{"compound": "AuAgCs₂Cl₆", "space_group": "C2/m, No. 12", "method": "r2SCAN+rVV10", "formation enthalpy [eV/atom]": -1.31}
{"compound": "NbCoBr₆", "space_group": "P1, No. 1", "method": "r2SCAN+U+rVV10", "formation enthalpy [eV/atom]": -0.84}
{"compound": "Hg₄Pd", "space_group": "Im3̄m, No. 229", "system": "treated as non-magnetic", "method": "r2SCAN+rVV10", "formation enthalpy [eV/atom]": -0.12}
{"compound": "CuPb₅F₁₂", "space_group": "Cmm2, No. 35", "method": "r²SCAN", "formation enthalpy [eV/atom]": -2.40}
{"compound": "MnNiS₂", "space_group": "R3̄m, No. 166", "method": "r²SCAN", "formation enthalpy [eV/atom]": -0.58}
{"compound": "TcCrNaO₄", "space_group": "Cmc2₁, No. 36", "method": "r2SCAN+U", "formation enthalpy [eV/atom]": -1.98}
{"compound": "lithium orthothiostannate", "space_group": "I4₁, No. 80", "method": "r²SCAN", "formation enthalpy [eV/atom]": -1.15}
{"compound": "BiY₂Sm₂Sb", "space_group": "I4mm, No. 107", "method": "r²SCAN", "formation enthalpy [eV/atom]": -0.88}
{"compound": "CsLaGeS4", "space_group": "P21", "method": "PBE", "formation enthalpy [eV/atom]": -1.35}
{"compound": "wurtzite manganous oxide", "space_group": "P6₃mc, No. 186", "measured": "MnO (manganosite, Fm-3m): formation enthalpy -92 kcal/mol (298 K)", "method": "PBE+U", "formation enthalpy [eV/atom]": -2.02}
{"compound": "In₉Ir₂Ba", "space_group": "P6/mmm, No. 191", "method": "r²SCAN", "formation enthalpy [eV/atom]": -0.40}
{"compound": "Na₂Cs₂TeSe", "space_group": "P4mm, No. 99", "method": "r²SCAN", "formation enthalpy [eV/atom]": -1.27}